First-principles data

RPBE+U gives HgBa2CoO4 [P4/mmm] a density of states within about 0.2 eV of the Fermi level of 0.219 states/eV per atom, a spin polarisation near the Fermi level of -29.22 % and a largest spin moment on one atom of 2.513 μB. GGA-PBE predicts that a free-standing 2D crystal of SSeSn has an electron affinity of 5.08 eV. GGA-PBE predicts that Co<sub>2</sub>FeMoP<sub>2</sub> [No. 189] (under uniaxial strain of +3% in the [0001] direction) has a density of states within about 0.4 eV of the Fermi level of 0.750 states/eV per atom, a spin polarisation near the Fermi level of -16.50 %, a largest spin moment on one atom of 1.848 μB, an energy relative to the unstrained cell of 8.367 meV/atom and a uniaxial stress, positive in tension of 7.658 GPa. GGA-PBEsol predicts that LiNbO3-type zinc metastannate (remark: doubtful) has a volume of 11.3 Å³/atom.